First-principles data

According to r²SCAN, Fe4 P12 Sc1 (Im3̄, No. 204) has a B_0 of 167 GPa.
At the r²SCANh level, B24 Cu8 S13 (P1, No. 1) shows a formation energy from the elements of -0.36 eV/atom.